Computed values

GGA-PBEsol predicts that the (110) Cs₂MnBr₆ surface in Fm3̄m, no. 225 (thickness t = 11.2 Å) has a calculated energy band gap of 0.70 eV.